We ran PBEsol, harmonic on V3Ru5CuGe in R3m, no. 160 (element: Ge) and found that its DFT-PBEsol per-axis ⟨u²⟩^(1/2) of Ge at T = 298 K is 0.063 Å. We ran PBEsol, harmonic on Zr2BeGeTe in P-6m2 (element: Ge) and found that its DFT-PBEsol per-axis ⟨u²⟩^(1/2) of Ge at T = 298 K is 0.063 Å.